Simulation summary

Calculations on tetragonal ScMg₂H₇ (I4/mmm) with r2SCAN yield a volume of 7.8 Å³/atom.